Computed values

When a Co substitutional in silicon (net magnetization 1 μB (q = 0), 2 μB (q = -1)) is calculated with HISS (remark: may be a broken-symmetry spin state; such values missed their lab check), the vertical emission energy if radiative (electron capture at charge 0) is 0.64 eV, the vertical photoionization energy (electron release from charge -1) is 0.87 eV, the vertical emission energy if radiative (hole capture at charge -1) is 0.55 eV and the vertical photoionization energy (hole release from charge 0) is 0.79 eV. When a Si-site vacancy in low quartz (silica) (total magnetic moment 0 μB for q = 0 and 1 μB for q = -1, metastable configuration at q = 0) is calculated with HSE (remark: may be a broken-symmetry spin state; one charge is never the lowest (negative U); such energies were too low in their lab check), the vertical emission energy if radiative (electron capture at charge 0) is 2.97 eV, the vertical photoionization energy (electron release from charge -1) is 6.44 eV, the vertical emission energy if radiative (hole capture at charge -1) is 1.39 eV and the vertical photoionization energy (hole release from charge 0) is 4.85 eV. We ran HISS on an Os atom occupying a Si lattice site in β-silicon nitride (total magnetic moment 2 μB for q = -4 and 1 μB for q = -5, metastable configuration at q = -4) (remark: one charge is never the lowest (negative U); an unsure charge correction; such values missed their lab check) and found that its vertical emission energy if radiative (electron capture at charge -4) is 1.04 eV, its vertical photoionization energy (electron release from charge -5) is 2.57 eV, its vertical emission energy if radiative (hole capture at charge -5) is 4.06 eV and its vertical photoionization energy (hole release from charge -4) is 5.59 eV. We ran r²SCAN on Ni at an interstitial site in 4H-silicon carbide [P63mc] (total magnetic moment 2 μB for q = +2 and 1 μB for q = +1, metastable configuration at q = +1) (remark: such energies were too low in their lab check) and found that its vertical emission energy if radiative (electron capture at charge +2) is 1.88 eV and its vertical photoionization energy (hole release from charge +2) is 0.72 eV. We ran r²SCAN on the H-Zr pair (H_i–Zr_Hf) in monoclinic hafnium oxide (total magnetic moment 1 μB for q = 0 and 0 μB for q = -1, metastable configuration at q = -1) (remark: one charge is never the lowest (negative U); one charge would lose its carrier to a band; the host also self-traps holes; such energies were too low in their lab check) and found that its vertical emission energy if radiative (hole capture at charge -1) is 4.05 eV. When an O-site vacancy in HZO [Pc] (O site, 2 Hf + 2 Zr neighbours at a mean 2.19 Å, net moment 0 μB at charge 0 and 1 μB at charge -1, metastable form at charge 0) is calculated with DD-r2SCAN (remark: the host also self-traps holes; such values missed their lab check), the vertical emission energy if radiative (hole capture at charge -1) is 4.58 eV and the vertical photoionization energy (hole release from charge 0) is 6.23 eV. When the vacancy-Li pair (V_In–Li_Zn) in IGZO [P2/m] (with an ordered cation distribution, In sublattice site surrounded by 6 O at 2.19 Å on average, net spin moment 3 μB when the charge is +1 and 2 μB when it is 0) is calculated with HISS (remark: the same atoms are lower as another defect; such values missed their lab check), the vertical emission energy if radiative (electron capture at charge +1) is 1.60 eV and the vertical photoionization energy (hole release from charge +1) is 2.44 eV. When a Re atom occupying a Zr lattice site in monoclinic zirconia [P21/c] (net magnetization 1 μB (q = -4), 0 μB (q = -5)) is calculated with HISS (remark: one charge is never the lowest (negative U); an unsure charge correction; the host also self-traps holes; such values missed their lab check), the vertical emission energy if radiative (hole capture at charge -5) is 4.82 eV. We ran r²SCAN on the F-vacancy pair (F_i–V_Si) in zinc-blende GeSi [F-43m] (ordered compound, not a random alloy, M_tot(q = 0) = 1 μB, M_tot(q = -1) = 2 μB) (remark: the same atoms are lower as another defect; the spin is unsure; such energies were too low in their lab check) and found that its vertical emission energy if radiative (electron capture at charge 0) is 0.26 eV, its vertical photoionization energy (electron release from charge -1) is 0.44 eV, its vertical emission energy if radiative (hole capture at charge -1) is 0.34 eV and its vertical photoionization energy (hole release from charge 0) is 0.51 eV. We ran HSE on Au on Ge's site in diamond-cubic Ge [Fd-3m] (net spin 0 μB at charge +1 and 1 μB at charge 0) (remark: the spin is unsure; such energies were too low in their lab check) and found that its vertical emission energy if radiative (electron capture at charge +1) is 0.65 eV, its vertical photoionization energy (electron release from charge 0) is 0.76 eV and its vertical photoionization energy (hole release from charge +1) is 0.14 eV. We ran DD-r2SCAN on an O-site vacancy in hafnium silicate [I41/amd] (net magnetization 1 μB (q = -1), 0 μB (q = -2)) (remark: one charge is never the lowest (negative U); the spin is unsure; a lower electronic state was found; such values missed their lab check) and found that its vertical emission energy if radiative (electron capture at charge -1) is 0.33 eV, its vertical photoionization energy (electron release from charge -2) is 2.49 eV, its vertical emission energy if radiative (hole capture at charge -2) is 6.10 eV and its vertical photoionization energy (hole release from charge -1) is 8.25 eV. We ran DD-r2SCAN on interstitial Pt in wurtzite GaN [P63mc] (net spin 0 μB at charge +2 and 1 μB at charge +1) (remark: a lower electronic state was found; such values missed their lab check) and found that its vertical emission energy if radiative (electron capture at charge +2) is 2.11 eV and its vertical photoionization energy (hole release from charge +2) is 1.58 eV. We ran r²SCAN on a Zn-site vacancy in zinc oxide (net magnetization 3 μB (q = +1), 2 μB (q = 0)) (remark: one charge would lose its carrier to a band; depends on the cell's size; such energies were too low in their lab check) and found that its vertical emission energy if radiative (electron capture at charge +1) is 1.21 eV. We ran r²SCAN on a Ca atom occupying an Al lattice site in α-alumina [R-3c] (net magnetization 3 μB (q = +2), 2 μB (q = +1)) (remark: the spin is unsure; one charge would lose its carrier to a band; such energies were too low in their lab check) and found that its vertical emission energy if radiative (electron capture at charge +2) is 6.84 eV and its vertical photoionization energy (hole release from charge +2) is 0.31 eV. When a Fe substitutional in diamond (carbon) (net magnetization 1 μB (q = +1), 0 μB (q = 0)) is calculated with r²SCAN (remark: one charge would lose its carrier to a band; such energies were too low in their lab check), the vertical emission energy if radiative (electron capture at charge +1) is 4.34 eV. When C on O's site in β-Ga2O3 [C2/m] (on the O site with 3 Ga neighbours at a mean 1.87 Å, net spin 0 μB at charge 0 and 1 μB at charge -1) is calculated with DD-r2SCAN (remark: the host also self-traps holes; such values missed their lab check), the vertical emission energy if radiative (hole capture at charge -1) is 2.55 eV. When a N antisite on the Al site in aluminum nitride (net magnetization 1 μB (q = +1), 0 μB (q = 0)) is calculated with r²SCAN (remark: such energies were too low in their lab check), the vertical emission energy if radiative (electron capture at charge +1) is 2.29 eV, the vertical photoionization energy (electron release from charge 0) is 4.60 eV, the vertical emission energy if radiative (hole capture at charge 0) is 0.30 eV and the vertical photoionization energy (hole release from charge +1) is 2.62 eV.